When dissolved Cd in MoSi2 (I4/mmm) (rich limits set by the pure elements or spontaneous vacancies, ignoring other compounds) is calculated with PBEsol on r²SCAN geometries (remark: not checked against measurements; may not be converged with the cell's size; a lower, disordered structure isn't counted; this route is in doubt), the equilibrium activation energy of diffusion as an interstitial, from its most stable site (Mo-rich) is 6.46 eV and the equilibrium activation energy of diffusion as an interstitial, from its most stable site (Si-rich) is 5.56 eV.
We ran RPBE on r²SCAN geometries on Mo solute in HfC (Fm-3m, #225) (chemical potentials bounded by the elemental phases or spontaneous vacancy formation, competing compounds not considered) (remark: not checked against measurements) and found that its equilibrium activation energy of diffusion as an interstitial, from its most stable site (Hf-rich) is 8.92 eV and its equilibrium activation energy of diffusion as an interstitial, from its most stable site (C-rich) is 10.04 eV.
When dissolved Fe in CoSi2 (Fm-3m) (rich limits set by the pure elements or spontaneous vacancies, ignoring other compounds) is calculated with PBEsol on r²SCAN geometries (remark: not checked against measurements), the equilibrium activation energy of diffusion as an interstitial, from its most stable site (Co-rich) is 3.07 eV and the equilibrium activation energy of diffusion as an interstitial, from its most stable site (Si-rich) is 3.20 eV.
We ran PBEsol on r²SCAN geometries on V solute in Ni3Si (Pm-3m, #221) (chemical potentials bounded by the elemental phases or spontaneous vacancy formation, competing compounds not considered) (remark: not checked against measurements) and found that its equilibrium activation energy of diffusion as an interstitial, from its most stable site (Ni-rich) is 5.87 eV and its equilibrium activation energy of diffusion as an interstitial, from its most stable site (Si-rich) is 4.89 eV.